First-principles data

When the initial uptake of tetrakis(ethylmethylamido)hafnium with no inhibitor on bare Cu(111) relative to amorphous Al2O3 carrying F at 7.2 nm⁻² (precursor pressure at the surface 10 Pa) is calculated with transition-state theory on rev-vdW-DF2//r²SCAN+rVV10 (no better than guessing on published processes) (remark: this method missed its lab check on sticking probabilities; first steps on ideal surfaces, not a film's selectivity; one patch of a glass that a learned potential made; the slab has a lower form; this approach missed its lab check on selectivity; uptake on Cu(111) may be too high; uptake on fluorinated Al2O3 may be too high), the log₁₀ of the Cu(111)-to-fluorinated Al2O3 uptake rate ratio at 150 °C is 0.0, the log₁₀ of the Cu(111)-to-fluorinated Al2O3 uptake rate ratio at 250 °C is -0.4 and the log₁₀ of the Cu(111)-to-fluorinated Al2O3 uptake rate ratio at 350 °C is -1.4.